Simulation summary

Formula, Symmetry, System, Method, Remark, Result
tetragonal ZnCdGeSe4, "I-4, tetragonal", "-4.5% equibiaxial strain in (001), other strain components zero", HSE06, doubtful, hole eff. mass (directional harmonic avg.) 0.509 mₑ
cubic Pt4LaBa, "F-43m, cubic", -, PBEsol, -, cell parameter a 7.809 angstrom; mass density 14.74 g/cm^3; mean nearest-neighbor separation 2.917 angstrom
tetragonal Co4HfGe6, "I-42m, tetragonal", -0.5% [110] uniaxial strain, r2SCAN, -, density of states within about 0.4 eV of the Fermi energy 0.481 states/eV per atom; strain energy E_s 0.120 meV/atom; uniaxial tensile stress (negative in compression) -0.468 GPa
monoclinic TeAsBr, "C2/m, monoclinic", -, SCAN+rVV10, -, calculated smallest direct gap 1.025 eV
Cs2Rb2HgSb2, R-3m, on the lattice of Cs2K2HgSb2, r2SCAN, -, shear modulus (VRH average) 4.96 GPa; Hill Young's modulus E_H 13.24 GPa; stiffness matrix element C11 20.56 GPa; stiffness matrix element C12 9.77 GPa; stiffness matrix element C13 7.51 GPa
dimorphite (As4S3), Pnma, at 1.5 GPa, rev-vdW-DF2, -, calculated smallest direct gap 1.423 eV
rhombohedral Ag2AuPt, "R-3m, rhombohedral", -2.4% [0001] uniaxial strain, EAM (force field), -, strain energy E_s 4.062 meV/atom; uniaxial tensile stress (negative in compression) -3.480 GPa
orthorhombic Ni4Ru5Nb3, "Pmmm, orthorhombic", under biaxial strain of -1% in the (100) plane, r²SCAN+rVV10+SOC, -, density of states within about 0.4 eV of the Fermi energy 0.760 states/eV per atom; strain energy E_s 3.318 meV/atom; mean biaxial stress (tension positive) -4.073 GPa
triclinic Nb2GaScO8, "P-1, triclinic", under biaxial strain of +1.5% in the (010) plane, r2SCAN, doubtful, electron effective mass m* 2.38 mₑ
VAu, Pm-3m, -, TM, doubtful, density of states within about 0.2 eV of the Fermi energy 0.910 states/eV per atom
HfCrPd6, P4/mmm, -, PBEsol, -, mass density 12.15 g/cm^3; mean nearest-neighbor separation 2.742 angstrom; cell parameter a 3.905 angstrom; c-axis lattice parameter 7.787 angstrom; ⟨d⟩ from the Pd site to its 12 NNs 2.758 angstrom
orthorhombic SnPbCu2SeTe3, "Ama2, orthorhombic", -, LDA, -, calculated band gap 0.30 eV